PBEsol on HSE06 bands with spin–orbit coupling predicts that NaInS2 in R-3m, rhombohedral has an isotropic average of the electron mobility at T = 300 K of 66.87 cm²/(V s), a mobility of electrons within the basal plane at T = 300 K of 74.18 cm²/(V s) and an electron mobility along the c axis at 300 K of 52.23 cm²/(V s).
DFT-PBEsol gives rubidium aluminate in I-42d, tetragonal a harmonic mean of the directional hole effective masses of 1.799 mₑ, a shear modulus (VRH average) of 31.22 GPa, an E_VRH of 82.03 GPa, a c11 of 154.6 GPa and a c12 of 22.79 GPa.
HISS predicts that CaZnGa2Al in I-4m2, tetragonal (under biaxial strain of +3% in the (001) plane) has a computed electronic band gap of 0.0 eV.
r2SCAN+D3(BJ) gives RbCsCaH4 in I4mm, tetragonal a harmonic mean of the directional hole effective masses of 1.196 mₑ.